Computed values

Calculations on Si–O bond cleavage in Si(OH)3-OSi(OSiH3)3 (a cluster model of SiO2) by HF2⁻ in aqueous solution (3 further explicit waters, etchant at 1 mol/L, associative path) with B3LYP-D4/C-PCM (remark: this method missed its lab check) yield a free energy rise between the two structures that determine the ωB97M-V barrier (25 °C) of 59.1 kJ/mol.
Calculations on HF-induced splitting of GeH(OH)2-SiH3 (SiGe model cluster) at its Ge–Si bond with H3O⁺ as co-reactant under aqueous conditions (3 further explicit waters, etchant at 1 mol/L, its parts already together, associative path) with B3LYP-D4/C-PCM (remark: this method missed its lab check; ωB97M-V's barriers for Ge and SiGe are far above those from measured etch rates) yield a free energy rise between the two structures that determine the ωB97M-V barrier (25 °C) of 188.6 kJ/mol.
With B3LYP-D4/C-PCM, we obtain for the Si–H hydrolysis step for Si(SiH3)(OH)2-H in water, facilitated by NH3 (silicon cluster model) (3 further explicit waters, etchant at 1 mol/L, associative path) (remark: this method missed its lab check) a free energy rise between the two structures that determine the ωB97M-V barrier (25 °C) of 72.8 kJ/mol.
Calculations on germanium–germanium bond cleavage of GeH(GeH3)(OH)–GeH3 by acid hydrolysis with H3O⁺ in water, modelling germanium (3 further explicit waters, etchant at 1 mol/L, direct path with no adduct) with B3LYP-D4/C-PCM (remark: this method missed its lab check; probably too high, as the hydronium must stay beside the bond; ωB97M-V's barriers for Ge and SiGe are far above those from measured etch rates) yield a free energy rise between the two structures that determine the ωB97M-V barrier (25 °C) of 171.2 kJ/mol.
With B3LYP-D4/C-PCM, we obtain for HF-induced splitting of ScF2(H2O)-NHSc(OH)2(H2O) (ScN model cluster) at its Sc–N bond with H3O⁺ as co-reactant under aqueous conditions (3 further explicit waters, etchant at 1 mol/L, its parts already together, a path on which the metal first binds the new group) (remark: this method missed its lab check; the metal has fewer neighbors than in many solids, so may react far more easily than its film; the metal may hold too few waters; ωB97M-V's barriers on metals are below measured ones; forms with a further bridge, which can be much lower, were left out) a free energy rise between the two structures that determine the ωB97M-V barrier (25 °C) of 51.6 kJ/mol.
Calculations on the reaction in which OH⁻, accompanied by N(CH3)4⁺, splits the Si–N bond of the silicon nitride model fragment Si(NH2)2F-N(SiH3)2 in an aqueous medium (3 further explicit waters, etchant at 1 mol/L, its parts already together, associative path) with B3LYP-D4/C-PCM (remark: this method missed its lab check; ωB97M-V's Si-N barriers are far below those from measured etch rates) yield a free energy rise between the two structures that determine the ωB97M-V barrier (25 °C) of 52.9 kJ/mol.
With B3LYP-D4/C-PCM, we obtain for Si–N bond cleavage by aqueous OH⁻ in the silicon nitride cluster model Si(OH)3-NHSiF3 (3 further explicit waters, etchant at 1 mol/L, associative path) (remark: this method missed its lab check; ωB97M-V's Si-N barriers are far below those from measured etch rates) a free energy rise between the two structures that determine the ωB97M-V barrier (25 °C) of 74.0 kJ/mol.
With B3LYP-D4/C-PCM, we obtain for the aqueous cleavage of the Si-N bond of SiF3-NHCH3 (a cluster model of SiCN) by F⁻ (3 further explicit waters, etchant at 1 mol/L, associative path) (remark: this method missed its lab check; ωB97M-V's Si-N barriers are far below those from measured etch rates) a free energy rise between the two structures that determine the ωB97M-V barrier (25 °C) of 50.7 kJ/mol.